Computed values

transition-state theory on optB88-vdW//r2SCAN+rVV10 gives the reaction [C4H9O3P]H* + MoCl5 → [C4H9O3P]MoCl4* + HCl at a full inhibitor layer of butylphosphonic acid (bound by BuPO3H2 → PC4H10O3* + ½ H2; 5.6 per nm²), less one molecule per cell, on pristine TiN(100) (1.78 nm² cell, gas at 10 Pa) (remark: not checked against measurements; an unconfirmed saddle; each molecule is taken to wait as the bound ion; with estimated vibrations) a log10 of the reaction probability per collision (400 °C) of -4.1.
transition-state theory with Eckart tunneling on ωB97M-V//ωB97X-D3(BJ) predicts that the gas-phase reaction Si(CH3)3(NHSi(CH3)3) + cyclo[NHSiH2NHSiH2] → Si(CH3)3(cyclo[NSiH2NHSiH2]) + Si(CH3)3(NH2) (second reactant: a molecular model of a silazane ring of two Si; surface modeled: silicon nitride) (remark: not checked against measurements; a structure keeps a stray imaginary mode) has a log10 of the reaction probability per collision (100 °C, high-pressure limit) of -27.0, a log10 of the reaction probability per collision (200 °C, high-pressure limit) of -22.8, a log10 of the reaction probability per collision (300 °C, high-pressure limit) of -20.1 and a log10 of the reaction probability per collision (400 °C, high-pressure limit) of -18.1.
transition-state theory with Eckart tunneling on ωB97M-V//ωB97X-D3(BJ) (ωB97X-V for some structures) predicts that the gas-phase reaction MoOF4 + cyclo[NHSiH2NHSiH2] → MoO(cyclo[NSiH2NHSiH2])F3 + HF (second reactant: a molecular model of a silazane ring of two Si; surface modeled: silicon nitride) (remark: not checked against measurements; a structure keeps a stray imaginary mode) has a log10 of the reaction probability per collision (100 °C, high-pressure limit) of -8.1, a log10 of the reaction probability per collision (200 °C, high-pressure limit) of -7.5, a log10 of the reaction probability per collision (300 °C, high-pressure limit) of -7.2 and a log10 of the reaction probability per collision (400 °C, high-pressure limit) of -6.9.
transition-state theory on HSE06-D3(BJ)//r2SCAN+rVV10 predicts that the reaction N-H* + Hf(NMe2)4 → N-Hf(NMe2)3* + HNMe2 (Hf(NMe2)4 = tetrakis(dimethylamido)hafnium) at a full inhibitor layer of 1,2,4-triazole (bound by triazole + NH2* → C2H2N3* + NH3; 3.4 per nm²) on amorphous Si3N4 with 4.3 NH2 and 4.3 NH per nm² (1.16 nm² cell, gas at 10 Pa) (remark: not checked against measurements; its edge-sharing tetrahedra may be unusually reactive; no saddle was found; one patch of a glass that a learned potential made; the products lie above the transition state; the slab has a lower form; with estimated vibrations) has a log10 of the reaction probability per collision (250 °C) of -13.8.
transition-state theory with Eckart tunneling on ωB97M-V//ωB97X-D3(BJ) gives the bimolecular gas-phase exchange reaction SiCl(CH$_3$)$_3$ + SiH$_3$N(CH$_3$)$_2$ → SiCl(CH$_3$)$_2$(N(CH$_3$)$_2$) + SiH$_3$CH$_3$ (remark: not checked against measurements) a log10 of the reaction probability per collision (100 °C, high-pressure limit) of -31.5, a log10 of the reaction probability per collision (200 °C, high-pressure limit) of -26.5, a log10 of the reaction probability per collision (300 °C, high-pressure limit) of -23.1 and a log10 of the reaction probability per collision (400 °C, high-pressure limit) of -20.8.
transition-state theory on rev-vdW-DF2//r2SCAN+rVV10 gives the reaction C2H5S* + H2 → EtSH + H* at a full inhibitor layer of ethanethiol (bound by EtSH → C2H5S* + ½ H2; 5.9 per nm²) on pristine Mo(110) (1.54 nm² cell, gas at 10 Pa) (remark: r2SCAN+rVV10 missed its lab check on layers' densities and losses; a higher saddle may lie on the way; an unconfirmed saddle; with estimated vibrations) a log10 of the reaction probability per collision (250 °C) of -12.1.
transition-state theory with Eckart tunneling on ωB97M-V//ωB97X-D3(BJ) predicts that the gas-phase ligand exchange Ni(CH2CHCH2)Cp + SiH2Cl2 → NiCpCl + SiH2ClCH2CHCH2 (remark: not checked against measurements; needs a change of spin, so may be far slower) has a log10 of the reaction probability per collision (100 °C, triplet path, high-pressure limit) of -16.5, a log10 of the reaction probability per collision (200 °C, triplet path, high-pressure limit) of -14.1, a log10 of the reaction probability per collision (300 °C, triplet path, high-pressure limit) of -12.5 and a log10 of the reaction probability per collision (400 °C, triplet path, high-pressure limit) of -11.4.
transition-state theory with Eckart tunneling on ωB97M-V//ωB97X-D3(BJ) predicts that the ligand redistribution MoI$_4$(g) + SiH$_2$Cl$_2$(g) → MoClI$_3$(g) + SiH$_2$ClI(g) (remark: not checked against measurements) has a log10 of the reaction probability per collision (100 °C, high-pressure limit) of -17.2, a log10 of the reaction probability per collision (200 °C, high-pressure limit) of -14.6, a log10 of the reaction probability per collision (300 °C, high-pressure limit) of -12.9 and a log10 of the reaction probability per collision (400 °C, high-pressure limit) of -11.8.
transition-state theory with Eckart tunneling on ωB97M-V//ωB97X-D3(BJ) predicts that the gas-phase ligand exchange TaF5 + SiCl4 → TaClF4 + SiCl3F (remark: not checked against measurements) has a log10 of the reaction probability per collision (100 °C, high-pressure limit) of -12.3, a log10 of the reaction probability per collision (200 °C, high-pressure limit) of -10.8, a log10 of the reaction probability per collision (300 °C, high-pressure limit) of -9.8 and a log10 of the reaction probability per collision (400 °C, high-pressure limit) of -9.0.
transition-state theory with Eckart tunneling on ωB97M-V//ωB97X-D3(BJ) predicts that the ligand redistribution TaBr$_5$(g) + SiCl$_4$(g) → TaBr$_4$Cl(g) + SiBrCl$_3$(g) (remark: not checked against measurements) has a log10 of the reaction probability per collision (100 °C, high-pressure limit) of -18.7, a log10 of the reaction probability per collision (200 °C, high-pressure limit) of -15.9, a log10 of the reaction probability per collision (300 °C, high-pressure limit) of -14.1 and a log10 of the reaction probability per collision (400 °C, high-pressure limit) of -12.9.
transition-state theory with Eckart tunneling on ωB97M-V//ωB97X-D3(BJ) predicts that the gas-phase reaction Hf(CH3O)3Cp + HOSiH2OSiH2OH → Hf(OSiH2OSiH2OH)(CH3O)3 + CpH (path: direct proton transfer from the second OH; second reactant: a molecular model of a pair of neighbouring silanols; surface modeled: silica) (remark: not checked against measurements) has a log10 of the reaction probability per collision (100 °C, high-pressure limit) of -7.5, a log10 of the reaction probability per collision (200 °C, high-pressure limit) of -7.7, a log10 of the reaction probability per collision (300 °C, high-pressure limit) of -7.7 and a log10 of the reaction probability per collision (400 °C, high-pressure limit) of -7.8.
transition-state theory on rev-vdW-DF2//r2SCAN+rVV10 gives the reaction Mo(C6H6)2 → Mo(C6H6)* + C6H6 at a full inhibitor layer of acetic acid (bound by AcOH + OH* → C2H3O2* + H2O; 5.4 per nm²), less one molecule per cell, on amorphous Al2O3 with 7.2 OH per nm² (1.11 nm² cell, gas at 10 Pa) (remark: not checked against measurements; a lower path may exist; a structure isn't fully relaxed; an unconfirmed saddle; one patch of a glass that a learned potential made; the reference layer relaxed to a lower form; the slab has a lower form; with estimated vibrations) a log10 of the reaction probability per collision (250 °C) of -22.2.
transition-state theory with Eckart tunneling on ωB97M-V//ωB97X-D3(BJ) gives the gas-phase abstraction InF3 + H → InF2 + HF (remark: overstated, as the saddle lies below the reactants) a log10 of the reaction probability per collision (100 °C, high-pressure limit) of -2.0, a log10 of the reaction probability per collision (200 °C, high-pressure limit) of -2.0, a log10 of the reaction probability per collision (300 °C, high-pressure limit) of -1.9 and a log10 of the reaction probability per collision (400 °C, high-pressure limit) of -1.9.
transition-state theory on r2SCAN+rVV10 gives the reaction Hf(NO3)4 → HfN4O12* (with its ring open) at a full inhibitor layer of acetylacetone (enol) (bound by Hacac → C5H7O2* + ½ H2; 2.7 per nm²) on pristine W(110) (1.48 nm² cell, gas at 10 Pa) (remark: not checked against measurements; an upper limit; with estimated vibrations) a log10 of the reaction probability per collision (250 °C) of 0.0.
transition-state theory on r2SCAN+rVV10 gives the reaction O-H* + HfCl4 → O-HfCl3* + HCl at a full inhibitor layer of (dimethylamino)trimethylsilane (bound by SiMe3(NMe2) + H* → SiC3H9* + C2H7N; 2.5 per nm²), less one molecule per cell, on a-Si$_2$N$_2$O surface with 1.7 NH$_2$ nm⁻², 3.4 OH nm⁻² and 3.4 NH nm⁻² (1.18 nm² cell, gas at 10 Pa) (remark: not checked against measurements; its edge-sharing tetrahedra may be unusually reactive; no saddle was found; one patch of a glass that a learned potential made; the products lie above the transition state; the slab has a lower form; with estimated vibrations) a log10 of the reaction probability per collision (250 °C) of -1.0.
transition-state theory with Eckart tunneling on ωB97M-V//ωB97X-D3(BJ) predicts that the gas-phase abstraction Ir(MeCp)(cod) + CH3 → Ir(cyclo[C(CH2)CHCHCHCH])(cod) + CH4 (cod: 1,5-cyclooctadiene) (remark: not checked against measurements) has a log10 of the reaction probability per collision (100 °C, high-pressure limit) of -9.9, a log10 of the reaction probability per collision (200 °C, high-pressure limit) of -9.0, a log10 of the reaction probability per collision (300 °C, high-pressure limit) of -8.3 and a log10 of the reaction probability per collision (400 °C, high-pressure limit) of -7.8.
transition-state theory on rev-vdW-DF2//r2SCAN+rVV10 gives the reaction Hf(NO3)4 → HfN4O12* (with its ring open) at a full inhibitor layer of bis(dimethylamino)dimethylsilane (bound by SiMe2(NMe2)2 → SiC6H17N2* + ½ H2; 1.9 per nm²), less one molecule per cell, on pristine Ru(0001) (1.57 nm² cell, gas at 10 Pa) (remark: not checked against measurements; an upper limit; with estimated vibrations) a log10 of the reaction probability per collision (250 °C) of 0.0.
transition-state theory with Eckart tunneling on ωB97M-V//ωB97X-D3(BJ) predicts that the gas-phase ligand exchange NbF5 + BCl3 → NbClF4 + BCl2F (remark: not checked against measurements; overstated, as the saddle lies below the reactants) has a log10 of the reaction probability per collision (100 °C, high-pressure limit) of -4.5, a log10 of the reaction probability per collision (200 °C, high-pressure limit) of -4.6, a log10 of the reaction probability per collision (300 °C, high-pressure limit) of -4.6 and a log10 of the reaction probability per collision (400 °C, high-pressure limit) of -4.7.
transition-state theory with Eckart tunneling on ωB97M-V//ωB97X-D3(BJ) gives the gas-phase protolysis Si(CH3)3(N(CH3)2) + HCOOH → Si(CH3)3(OCHO) + HN(CH3)2 (remark: this method missed its lab check on rates; overstated, as the saddle lies below the reactants) a log10 of the reaction probability per collision (100 °C, high-pressure limit) of -8.1, a log10 of the reaction probability per collision (200 °C, high-pressure limit) of -7.8, a log10 of the reaction probability per collision (300 °C, high-pressure limit) of -7.6 and a log10 of the reaction probability per collision (400 °C, high-pressure limit) of -7.4.
transition-state theory with Eckart tunneling on ωB97M-V//ωB97X-D3(BJ) gives the addition reaction CrO$_2$Cl$_2$ + H$_2$O → CrO(OH)$_2$Cl$_2$ in the gas phase (remark: not checked against measurements; may be far slower at low pressure) a log10 of the reaction probability per collision (100 °C, high-pressure limit) of -24.0, a log10 of the reaction probability per collision (200 °C, high-pressure limit) of -20.0, a log10 of the reaction probability per collision (300 °C, high-pressure limit) of -17.3 and a log10 of the reaction probability per collision (400 °C, high-pressure limit) of -15.4.
transition-state theory with Eckart tunneling on ωB97M-V//ωB97X-D3(BJ) (ωB97X-V for some structures) predicts that the gas-phase reaction MoO2Br2 + SiH(NH2)3 → MoH(O)(OSi(NH2)3)Br2 (second reactant: a molecular model of a hydride on nitride; surface modeled: silicon nitride) (remark: not checked against measurements; another of the model's groups binds in the highest saddle, which may lie too low) has a log10 of the reaction probability per collision (100 °C, high-pressure limit) of -9.8, a log10 of the reaction probability per collision (200 °C, high-pressure limit) of -9.3, a log10 of the reaction probability per collision (300 °C, high-pressure limit) of -8.9 and a log10 of the reaction probability per collision (400 °C, high-pressure limit) of -8.6.
transition-state theory with Eckart tunneling on ωB97M-V//ωB97X-D3(BJ) predicts that the gas-phase protolysis Pt(MeCp)(CH3)3 + HCl → Pt(MeCp)(CH3)2Cl + CH4 (remark: this method missed its lab check on rates) has a log10 of the reaction probability per collision (100 °C, high-pressure limit) of -20.3, a log10 of the reaction probability per collision (200 °C, high-pressure limit) of -17.0, a log10 of the reaction probability per collision (300 °C, high-pressure limit) of -14.9 and a log10 of the reaction probability per collision (400 °C, high-pressure limit) of -13.3.
transition-state theory with Eckart tunneling on ωB97M-V//ωB97X-D3(BJ) (ωB97X-V for some structures) predicts that the gas-phase reaction MoOCl4 + Si(NH2)(OSiH3)3 → Mo(OSi(OSiH3)3)(NH2)Cl4 (second reactant: a molecular model of an amino group on oxide; surface modeled: silicon oxynitride) (remark: not checked against measurements) has a log10 of the reaction probability per collision (100 °C, high-pressure limit) of -19.8, a log10 of the reaction probability per collision (200 °C, high-pressure limit) of -17.3, a log10 of the reaction probability per collision (300 °C, high-pressure limit) of -15.7 and a log10 of the reaction probability per collision (400 °C, high-pressure limit) of -14.5.
transition-state theory with Eckart tunneling on ωB97M-V//ωB97X-D3(BJ) predicts that the gas-phase abstraction Ru(dmpd)2 + CH3 → Ru(CH3C(CH2)CHC(CH2)CH2)(dmpd) + CH4 (dmpd: 2,4-dimethylpentadienyl) (remark: not checked against measurements) has a log10 of the reaction probability per collision (100 °C, high-pressure limit) of -9.0, a log10 of the reaction probability per collision (200 °C, high-pressure limit) of -8.1, a log10 of the reaction probability per collision (300 °C, high-pressure limit) of -7.4 and a log10 of the reaction probability per collision (400 °C, high-pressure limit) of -6.9.